Calculated properties

Within BEEF-vdW, the (0001) surface of Fe2Ni7 [P-31m] (6.0 Å film) is found to have a total magnetic moment per atom of 1.13 μB/atom. Within LDA, monoclinic Pd₇Fe₅(100) surface [C2/m] (13.2 Å film) is found to have a total magnetic moment per atom of 1.44 μB/atom. Within HSE06, the (001) surface of FeZn2 [I41/amd] (21.8 Å film) is found to have a total magnetic moment per atom of 0.91 μB/atom. monoclinic Ni₅Co(001) surface [P2/m] (6.0 Å film) was studied in PBEsol, where its total magnetic moment per atom equals 0.83 μB/atom. Within HSE06, rhombohedral CoGe (cobalt monogermanide) [R3̄m] is found to have a total magnetic moment per atom of 0.50 μB/atom. Within HSE12s, the (0001) surface of Ni3In [P63/mmc] (6.2 Å film) is found to have a total magnetic moment per atom of 0.70 μB/atom. Within HSE06, the (10-10) surface of FeIrGa [P-62m] (10.3 Å film) is found to have a total magnetic moment per atom of 1.27 μB/atom. orthorhombic Zn₆MnMg [Amm2] was studied in PBEsol, where its total magnetic moment per atom equals 0.34 μB/atom. Within HISS, orthorhombic AuRhAg₂ [Cmmm] is found to have a total magnetic moment per atom of 0.33 μB/atom. Within HSE06, IrFe6Ru2 [Immm] is found to have a total magnetic moment per atom of 2.31 μB/atom. The (010) surface of MnFe2Ni3 [Amm2] (5.2 Å film) was studied in PBEsol, where its total magnetic moment per atom equals 1.89 μB/atom. Within HSEsol, the (110) surface of Ir3CoSi2 [Pmc21] (6.9 Å film) is found to have a total magnetic moment per atom of 0.33 μB/atom.